Computed values

* Ga_Si near the interface of an a-SiO2 layer on a-InGaZnO4 (model #2), 5.7 Å from interface 1 in a-SiO2, coordinated by 4 O: HSE (remark: one site in one model; this method missed its lab check) ε_vert(0→-1) − E_VBM(a-InGaZnO4) 2.05 eV, ionic relaxation energy in charge state -1 after a vertical transition from charge state 0 1.73 eV, configuration coordinate displacement ΔQ for the 0/-1 transition 3.2 amu^½ Å
* W on Ga's site near the interface of amorphous Al2O3 on amorphous InGaZnO4, 0.6 Å into the amorphous InGaZnO4 from interface 2, at a site bonded to 5 O: HSE (remark: one site in one model; one charge is only metastable; the glass itself may hold the carrier; an unsure charge correction; includes rebonding) ε_vert(+1→+2) − E_VBM(a-InGaZnO4) 0.66 eV, ionic relaxation energy in charge state +2 after a vertical transition from charge state +1 2.64 eV, configuration coordinate displacement ΔQ for the +2/+1 transition 16.9 amu^½ Å